DFT results

compound  symmetry  functional  mixing energy relative to Zr2Si2SO7 and Sn2Si2SO7 in the Cm structure [meV/atom]
ZrSnSi2SO7  #8  MACE-MPA-0 (machine-learned potential)  -14.71